First-principles data

Crystal; Space group; Case; Method; Remark; Work function [eV]
Pt5Ni4; -; (001) slab, about 8 Å thick ({210} on the underlying cubic axes), with Au for the outermost Ni; DFT (r2SCAN); doubtful; 5.1
(100) Y5PtS4 surface; #139; 7.8 Å film; hybrid DFT (HSE06); -; 3.0